Computed values

According to hybrid DFT (HSE06), monoclinic AlIn4P3Sb2 (Cm, no. 8) has a calculated energy of the lowest unoccupied state relative to the highest occupied state of 0.103 eV.
According to AM05, rhombohedral MnZn4Se5 (manganese zinc selenide) (R3m, no. 160) has a calculated E_gap of 0.42 eV.